{"formula": "BaPtGaSn2", "sg": "I4mm", "xc": "WC", "density of states within about 0.4 eV of the Fermi energy [states/eV per atom]": 0.379}
{"formula": "I2 S2 Ti1", "sg": "C2/m, no. 12", "xc": "DFT-LDA", "theoretical lowest direct band-gap energy E_dir [eV]": 0.692}
{"formula": "Ca2 Cr1 O6 Ta1", "sg": "C2/m, no. 12", "case": "neutral chromium vacancy (VCr), 40-atom host supercell", "xc": "GGA-PBEsol", "remark": "not the ground state", "total spin magnetic moment of the cell [μ_B]": 6, "maximum local spin moment [μ_B]": 1.798}
{"formula": "As1 Ni5 Se1 Te1", "sg": "Cmcm, no. 63", "xc": "DFT-LDA", "remark": "doubtful: it includes the strain energy of another functional's geometry", "ΔE_mix vs. I4/mmm Ni5AsTe2 and I4/mmm Ni5AsSe2 [meV atom⁻¹]": 0.622}
{"formula": "Co1 Fe3 Mn1 Ni1 Pd2", "sg": "C2/m, no. 12", "xc": "r²SCAN", "magnetic moment per atom [μB per atom]": 2.0}
{"formula": "Bi1 Cu1 Pd1 Se3 (0 1 0) surface", "sg": "P212121, no. 19", "case": "7.9 Å slab", "xc": "r²SCAN", "surface formation energy [J m⁻²]": 0.6}
{"formula": "Al5 Co4 Ir1", "sg": "P4/mmm, no. 123", "xc": "BEEF-vdW", "density of states within about 0.2 eV of the Fermi energy [states/eV per atom]": 0.440}
{"formula": "half-Heusler TiPtGe", "sg": "F-43m", "xc": "GGA-PBEsol", "theoretical largest energy gap near the Fermi level [eV]": 0.885, "theoretical ε(lowest unoccupied) − ε(highest occupied) [eV]": 0.885}
{"formula": "Cl2 Ge1 Y2", "case": "sulfur-for-chlorine substitution (SCl) in a sheet, 1 in every 14 substituted", "xc": "r2SCAN+D3(BJ)-ATM", "remark": "doubtful: it includes the strain energy of another functional's geometry", "substitution energy E_sub [eV]": 0.9}
{"formula": "Ba1 Ga2 Ge1 Mn1", "sg": "P2/m, no. 10", "case": "lead-for-germanium substitution (PbGe), 1 in every 6 substituted", "xc": "vdW-DF-C09", "density of states within about 0.4 eV of the Fermi energy [states/eV per atom]": 0.435, "electron spin polarization in an energy window around EF [%]": 3.08, "total spin magnetic moment of the cell [μ_B]": 1.812, "maximum local spin moment [μ_B]": 1.779}
{"formula": "Ni1 Pt3 (11-20) surface", "sg": "R-3m, no. 166", "case": "8.2 Å slab", "xc": "HSE03", "remark": "doubtful: it includes the strain energy of another functional's geometry", "surface formation energy [J m⁻²]": 2.1}
{"formula": "Fe2 La1 Si1", "sg": "R-3m, no. 166", "xc": "r²SCAN", "magnetic moment per atom [μB per atom]": 0.9}
{"formula": "Cu1 Sc1 Se4 Zr1", "sg": "Imma, no. 74", "case": "neutral oxygen at an interstitial site (O_i), 28-atom supercell, referenced to the pure elements", "xc": "GAM", "remark": "doubtful: it includes the strain energy of another functional's geometry", "defect formation enthalpy ΔHf [eV]": -0.9}
{"formula": "Co1 P1 S1", "sg": "Pca21, no. 29", "xc": "r²SCAN", "electron effective mass [m_e]": 2.22}
{"formula": "N1 Ta1 V1", "sg": "P3m1, no. 156", "xc": "MVS", "density of states within about 0.4 eV of the Fermi energy [states/eV per atom]": 0.509}
{"formula": "Ba2RuAlO6", "sg": "R-3m", "case": "neutral Ru-on-Al antisite (site 1 of 2), 40-atom cell, from the pure elements", "xc": "HSE", "remark": "not the ground state; doubtful: it includes the strain energy of another functional's geometry", "defect formation enthalpy ΔHf [eV]": 4.9}